Simulation summary

r²SCAN ΔSCF gives Zr on Si's site next to interstitial K in α-quartz SiO2 in P3221 (charge +1, atom: O with 1 Si at 1.61 Å, 1 Zr at 1.96 Å and 1 K at 2.96 Å, 2.0 Å from the defect) (remark: such values missed their lab check) an O 1s BE shift vs. pristine crystal of -0.14 eV, an O 1s BE shift due to initial-state effects, relative to the perfect lattice of 0.54 eV and a final-state contribution to the O 1s core-level shift relative to the perfect crystal of -0.68 eV.
HISS gives N replacing O near the interface between an Al₂O₃ overlayer and GaN(0001) (z = 0.8 Å into the a-Al₂O₃ from interface 1, GaN Ga face (0001) against amorphous Al₂O₃, coordinated by 2 Al and 1 Ga) (remark: one site in one model; shallow levels aren't counted) an energetically favoured charge state with EF at the top of the GaN valence band of 1 e and a stable defect charge state at EF = EC of GaN of -1 e.
r²SCAN+rVV10 gives a surface Ga atom (bonded to 3 As, and to C of the adsorbate; 0.3 Å below the adsorbate-free surface's top heavy atom) beside intact adsorbed MgCp2 on bare GaAs(110) (coverage 0.74 per nm²) (remark: partly dissociated, with a bond stretched by over 18%) a length of the shortest gallium–arsenic bond of 2.44 Å, a longest Ga–As bond length of 2.46 Å and a surface–adsorbate Ga–C bond length of 2.18 Å.
r²SCAN gives S migration by the interstitial mechanism in zinc-blende InP in F-43m (path: the lowest for long-range travel, charge 0) (remark: this method missed its lab check) a migration energy Em at ΔV/V0 = -1.5% (hydrostatic) of 0.920 eV, a migration energy Em at ΔV/V0 = +1.5% (hydrostatic) of 0.887 eV, a lowest migration barrier over all orientations under -2% biaxial strain in the (001) plane of 0.882 eV, a lowest migration barrier over all orientations under +2% biaxial strain in the (001) plane of 0.861 eV, a migration energy at -1% strain under uniaxial stress along [110], most favorable orientation of 0.903 eV and a migration energy at +1% strain under uniaxial stress along [110], most favorable orientation of 0.940 eV.
LC-ωPBE-D3(BJ)/SMD//B3LYP-D4 gives the aqueous cleavage of the Ge-Ge bond of GeH2(OH)-GeH3 (a cluster model of germanium) by HF2⁻ with NH4⁺ (3 further explicit waters, etchant at 1 mol/L, its parts already together, direct path with no adduct) (remark: this method missed its lab check) a Gibbs free energy of association of the separated reactants into the reactant complex at 25 °C of 22.5 kJ mol⁻¹, a free energy of transition state TS1 above the separated reactants, Ge-F formation, Ge-Ge breaking and transfer of 2 H, 25 °C of 148.5 kJ mol⁻¹, a ΔG of the intermediate vs. separated reactants (bond broken, new group bound to the center, 25 °C) of 140.3 kJ mol⁻¹, a ΔG‡(TS2, H transfer) measured from the separated reactants at 25 °C of 133.0 kJ mol⁻¹ and a product-complex free energy at 25 °C, referenced to the free reactants of 2.6 kJ mol⁻¹.
r²SCAN with half a core hole predicts that an O atom (of a hydroxyl; neighbours In at 2.07 Å (which has 5 O), In at 2.15 Å (6 O); H at 0.989 Å; 0.99 Å from the defect) at interstitial H (charge +1; as a hydroxyl; nearest metals Zn at 2.4 Å, In at 2.6 Å, In at 2.7 Å, In at 2.7 Å and Zn at 3.0 Å) in a-InZnO (In:Zn = 2:1) (remark: such values missed their lab check; a learned potential made the glass; includes a lasting rearrangement of the glass) has an O K-edge absorption onset shift relative to the same atom without the defect of 2.19 eV and an O K-edge absorption centroid shift relative to the same atom without the defect of 1.46 eV.
r²SCAN gives a Zn atom (bonded to 5 O at 1.94 to 2.21 Å) in amorphous In-Zn oxide (In:Zn = 1:5) (defect-free, quenched sample 4) (remark: such values missed their lab check; a learned potential made the glass) an electric quadrupole interaction constant C_Q(⁶⁷Zn) of -18.4 MHz and a quadrupole asymmetry parameter η of 0.40.
ωB97X-D3(BJ) predicts that the insertion reaction HfF₄ + GeH₂ → Hf(GeH₂F)F₃ in the gas phase has a length of the reacting Hf–F bond in the first reactant of 1.90 Å, a MBO(Hf–F) for the reacting bond in the first reactant of 0.98 and a Hirshfeld charge of Hf in the first reactant of 1.07 e.
r²SCAN+rVV10 gives HCl/GeO₂(110) (rutile, 0.9 molecules nm⁻² adsorbed on the clean surface) (periodic surface cell, 1.07 nm² in area) (remark: sensitive to the slab's thickness) a mean Bader charge before modification of surface Ge bonded to 1 Cl of the added atoms of 2.52 e, an average Bader charge on surface Ge atoms with 1 added Cl, after surface modification of 2.47 e, an average backbond length to O before the modification for surface Ge bound to 1 of the added Cl (intact backbonds only) of 1.852 Å and a dbb(Ge–O), mean over intact back bonds, after modification, surface Ge bonded to 1 added Cl of 1.919 Å.
r²SCAN gives an O atom (bonded to 3 Ga; 3.21 Å from the defect) (the lower in shift of 2 such) at an O vacancy (charge 0; the missing O was bonded to 3 Ga; nearest metals Ga at 1.6 Å, Ga at 1.6 Å, Ga at 2.9 Å, Zn at 3.7 Å and Ga at 3.7 Å) in a-GaZnO (Ga:Zn = 5:1) (remark: not checked against measurements; a learned potential made the glass; with the core hole its sign may differ) an initial-state O 1s binding energy relative to the average for oxygen in the defect-free film of -0.12 eV and an O 1s BE shift (initial state only, same atom, defective minus pristine) of -0.45 eV.
r²SCAN-D4//ωB97X-D3(BJ) (ωB97X-V for some structures) gives the reactant complex of the gas-phase ligand exchange MoO2(acac)2 + Al(CH3)2Cl → MoO2(acac)Cl + Al(acac)(CH3)2 (singlet; acac: acetylacetonate) (remark: not checked against measurements) an enthalpy relative to the separated reactants at 298 K of -138.0 kJ mol⁻¹.
BEEF-vdW on rescaled rev-vdW-DF2 geometries predicts that P in-diffusion at Si-terminated C54 TiSi₂(111) (axes a < b < c, 1.5 P atoms/nm², from its most stable site up to 2.15 Å deep to that 2.15 to 4.3 Å deep) (remark: not checked against measurements; the clean surface is partly reconstructed; a host atom moved far off its site; metastable, as a structure with a displaced host atom lies over 1 eV lower; the saddle leads to a state with a displaced host atom; not the effective barrier, as the route passes a lower minimum that would trap the atom) has an energy of the saddle point relative to the starting site, without zero-point energy of 1.14 eV.